First-principles data

ordered W₀.₅Mo₀.₅Se₂ [Cmm2], W_Mo defect, at the defect's most favorable μ limit | r2SCAN+rVV10 with HSE06 band edges | formation energy for EF in the middle of the band gap: 0.04 eV
AgMg₂GaS₄ [I-42m], V_S defect, at the defect's most favorable μ limit | r2SCAN with HSE06 band edges | formation energy for EF in the middle of the band gap: 2.49 eV